DFT results

clean NiAl(110), surface Ni atom (bonded to 6 Al and 4 Ni, and to Si of the adsorbate; 0.1 Å below the adsorbate-free surface's top heavy atom) beside reacted SiMe2Cl2 (split into C2H6ClSi (on Al and Ni) and Cl (on Al and Ni)), coverage 1.08 per nm² by RPBE ΔSCF on r2SCAN+rVV10 geometries (remark: its lab check passed, but had no case like this; other products may be lower) => nickel 2p3/2 electron binding energy below the Fermi level after calibration against a single experimental peak 853.36 eV, ΔBE(Ni 2p3/2) vs. the substrate peak 0.49 eV
bare NiSi(010), in the setting Pnma, whose b is the shortest axis, surface Ni atom (bonded to 3 Si, and to N of the adsorbate; level with the adsorbate-free surface's top heavy atom) beside intact adsorbed NO, coverage 0.89 per nm² by r2SCAN ΔSCF on r2SCAN+rVV10 geometries (remark: its lab check passed, but had no case like this; the thin slab distorts; the surface is metastable, as it has a lower form; its calibration, in a metal, may not carry over; at best metastable, as a reacted form is lower) => nickel 2p3/2 electron binding energy below the Fermi level after calibration against a single experimental peak 852.69 eV